Calculated properties

We ran r²SCAN+U on rhombohedral La2NiMnO6 [R-3] and found that its electric field gradient (EFG) V_zz at lanthanum nuclei is 7.39 ×10²¹ V/m², its η_Q(La) is 0.00, its La quadrupolar coupling magnitude is 36.8 MHz, its maximum lanthanum nuclear quadrupole resonance (NQR) frequency is 7.89 MHz, its electric field gradient (EFG) V_zz at nickel nuclei is -0.091 ×10²¹ V/m² and its η_Q(Ni) is 0.00.

We ran DFT-r2SCAN on Pd8Sn [I4/mmm] and found that its electric field gradient (EFG) V_zz at tin nuclei is 1.29 ×10²¹ V/m² and its η_Q(Sn) is 0.00.

When HfNi4Pd [F-43m] is calculated with DFT-r2SCAN, the electric field gradient (EFG) V_zz at hafnium nuclei is 0.00 ×10²¹ V/m², the electric field gradient (EFG) V_zz at nickel nuclei is 0.72 ×10²¹ V/m², the η_Q(Ni) is 0.00, the Ni quadrupolar coupling magnitude is 2.81 MHz, the maximum nickel nuclear quadrupole resonance (NQR) frequency is 1.40 MHz and the electric field gradient (EFG) V_zz at palladium nuclei is 0.00 ×10²¹ V/m².

When Bi4RhTe [C2/c] is calculated with r²SCAN+rVV10, the electric field gradient (EFG) V_zz at rhodium nuclei is -1.37 ×10²¹ V/m², the η_Q(Rh) is 0.04, the electric field gradient (EFG) V_zz at tellurium nuclei is -32.0 ×10²¹ V/m² and the η_Q(Te) is 0.65.